Calculated properties

At the r2SCAN level, monoclinic lanthanum lutetium bismuth oxide La3Lu3Bi2O6 in Cm, monoclinic shows an average distance d_avg from La to the 4 nearest atoms of 2.431 Å and an average distance d_avg from Lu to the 4 nearest atoms of 2.260 Å.